Simulation summary

compound; symmetry; case; functional; result
K2Li2HfSe4; #12; -; PET-MAD-S 1.6 (machine-learned potential); "shear modulus (VRH average) 21.52 GPa; Young's modulus (Voigt–Reuss–Hill average) 53.12 GPa; Voigt-Reuss-Hill Poisson ratio ν_VRH 0.234; longitudinal wave velocity of the polycrystalline aggregate 3.721 km s⁻¹; polycrystalline transverse sound velocity 2.193 km s⁻¹; θ_D from the mean sound velocity 250.2 K"
Cd3ZnSeTe3; #25; substitutional aluminum on the cadmium site (next to 1 Se and 3 Te), substitution level 1/12; r2SCAN; "lattice constant a 4.466 angstrom; cell length b 8.976 angstrom; cell length c 6.342 angstrom; average distance from the impurity site to the 4 nearest atoms 2.611 angstrom; ΔV_atom/V_atom -0.220 %"
HfSTe; #11; neutral interstitial sulfur, pure-element reservoirs, 24-atom supercell; r²SCAN+D3(BJ); energy of formation 0.93 eV
Ga7P2As2Sb3; #8; neutral antimony antisite on the phosphorus site (site 2 of 2), pure-element reservoirs, 28-atom supercell; r2SCAN; energy of formation 0.58 eV